{"compound": "hcp Ru(10-10) roughened by 0.5 monolayer of its own atoms on random lattice sites and then under a thin melt-quenched RuO2 layer", "system": "42 at./nm² overlayer, 2-sample average, termination with as-cut d_12 = 0.78 Å, surface cell A = 92 Å²", "method": "r2SCAN", "remark": "a learned potential made the layer", "mean Ru-O bond length between added atoms and the substrate [Å]": 2.09, "mean Ru-Ru bond length between added atoms and the substrate [Å]": 2.83}
{"compound": "hcp Ru(0001) with 14.8 O atoms per nm², deposited at random and annealed", "system": "mean of 2 samples, 101 Å² surface cell", "method": "r2SCAN", "mean Ru-O bond length between added atoms and the substrate [Å]": 1.97}